According to HSE06 on r2SCAN geometries, an In atom (bonded to 6 O; 3.67 Å from the defect) at an O vacancy (charge +2; the missing O was bonded to 1 In and 2 Ga; nearest metals Ga at 2.2 Å, In at 2.5 Å, Ga at 2.7 Å, Ga at 3.2 Å and In at 3.7 Å) in melt-quenched amorphous InGaZnO4 (quench rate 3 K/ps) (remark: such values missed their lab check, which had only other elements; a learned potential made the glass; includes a lasting rearrangement of the glass) has a nuclear quadrupole interaction constant C_Q(¹¹⁵In) of -199 MHz. At the r2SCAN level, an In atom (bonded to 5 O; 2.49 Å from the defect) at interstitial H (charge +1; as a hydroxyl; nearest metals In at 2.5 Å, Ga at 2.5 Å, In at 2.6 Å, Ga at 3.0 Å and Ga at 3.0 Å) in a-InGaZnO (In:Ga:Zn = 1:2:1) (remark: such values missed their lab check, which had only other elements; a learned potential made the glass; includes a lasting rearrangement of the glass) shows a nuclear quadrupole interaction constant C_Q(¹¹⁵In) of -212 MHz and a η (EFG) of 0.84. According to LAK on r2SCAN geometries, an In atom (bonded to 5 O; 2.58 Å from the defect) at an O vacancy holding two H (charge +2; as one H on metal and a hydroxyl; the missing O was bonded to 4 In; nearest metals In at 2.0 Å, In at 2.3 Å, In at 2.4 Å, In at 2.7 Å and In at 3.6 Å) in a-InGaZnO (In:Ga:Zn = 2:1:1) (remark: such values missed their lab check, which had only other elements; a learned potential made the glass) has a nuclear quadrupole interaction constant C_Q(¹¹⁵In) of 75 MHz. At the HSE06 on r2SCAN geometries level, an In atom (bonded to 5 O at 2.10 to 2.30 Å) in a-InGaZnO (In:Ga:Zn = 4:2:3) (pristine structure from quench run 6) (remark: such values missed their lab check, which had only other elements; a learned potential made the glass) shows a nuclear quadrupole interaction constant C_Q(¹¹⁵In) of 226 MHz. At the r2SCAN with semicore states level, an In atom (bonded to 6 O at 2.12 to 2.38 Å) in a-InGaZnO (In:Ga:Zn = 3:1:2) (pristine structure from quench run 2) (remark: such values missed their lab check, which had only other elements; a learned potential made the glass) shows a nuclear quadrupole interaction constant C_Q(¹¹⁵In) of 219 MHz. According to HSE06 on r2SCAN geometries, an In atom (bonded to 4 O; 3.98 Å from the defect) at an O vacancy holding two H (charge 0; as two H on metals; the missing O was bonded to 4 In; nearest metals In at 2.0 Å, In at 2.2 Å, In at 2.3 Å, In at 2.6 Å and In at 3.7 Å) in In2O3 (amorphous) (remark: such values missed their lab check, which had only other elements; a learned potential made the glass; the sign means little, as η is near 1) has a nuclear quadrupole interaction constant C_Q(¹¹⁵In) of 95 MHz. At the LAK on r2SCAN geometries level, an In atom (bonded to 6 O; 2.50 Å from the defect) at interstitial H (charge +1; as a hydroxyl; nearest metals Ga at 2.4 Å, In at 2.5 Å, Ga at 2.6 Å, In at 2.7 Å and Ga at 2.8 Å) in In-Ga-O in the amorphous phase (In:Ga at. ratio 1:2) (remark: such values missed their lab check, which had only other elements; a learned potential made the glass) shows a nuclear quadrupole interaction constant C_Q(¹¹⁵In) of 125 MHz. According to LAK on r2SCAN geometries, an In atom (bonded to 6 O at 2.12 to 2.36 Å) in a-InGaZnO (In:Ga:Zn = 5:1:6) (pristine structure from quench run 4) (remark: such values missed their lab check, which had only other elements; a learned potential made the glass; the sign means little, as η is near 1) has a nuclear quadrupole interaction constant C_Q(¹¹⁵In) of -171 MHz.